Simulation summary

formula & space group & case & method & remark & substitution energy [eV] \\
\hline
MgSiO$_3$ ilmenite & - & Hf-on-Mg substitution, 1/14 substitution & r²SCAN & - & 5.32 \\
monoclinic ordered Sn$_{0.25}$Ge$_{0.75}$O$_2$ & P2/m, monoclinic & Se-on-O substitution (site 3 of 4), 1/32 substitution & LDA & doubtful: it includes the strain energy of another functional's geometry & 6.15 \\
orthorhombic Cu$_2$ZnSnS$_4$ & Pmn2$_1$, orthorhombic & I-on-S substitution (site 3 of 3), 1/16 substitution & r²SCAN & - & 1.40 \\
Mg2Si & Pnma & As substituting for Si, 1 in 16 & HSE & - & -1.56 \\
monoclinic Au$_5$Ag$_5$Al$_2$ & C2/m, monoclinic & Ni-on-Al substitution, 1/6 substitution & HSE & doubtful & 1.12 \\
rhombohedral HfNb$_3$WC$_5$ & R3m, rhombohedral & Zr-on-Hf substitution, 1/4 substitution & HSE & doubtful: the cells may differ in a second way, such as a distortion that only some of them made, so their differences needn't come from the stated change & 0.02 \\
monoclinic Mg$_3$Nb$_2$O$_8$ & C2/m, monoclinic & Cl-on-O substitution (next to 1 Nb), 1/16 substitution & GGA-PBEsol & - & 3.15 \\
cubic ScRhTe & F-43m, cubic & Pt-on-Rh substitution, 1/8 substitution & GGA-PBEsol & - & 0.72 \\
Cd2Zn2SSe3 & Amm2 & Ga substituting for Cd, 1 in 8 & GGA-PBEsol & - & 0.85 \\
tetragonal Sc$_2$Zr$_2$BiAs & I4mm, tetragonal & P-on-Bi substitution, 1/5 substitution & PET-OMat-S (machine-learned potential) & - & -1.68 \\
rhombohedral Sb$_2$Se$_2$Te & R3m, rhombohedral & Ge-on-Te substitution, 1/7 substitution & MACE-MPA-0 (machine-learned potential) & doubtful: it includes the strain energy of another functional's geometry & 1.26 \\
Ag2HgSnS2Te2 & C2 & Bi substituting for S, 1 in 8 & r²SCAN & - & 1.41 \\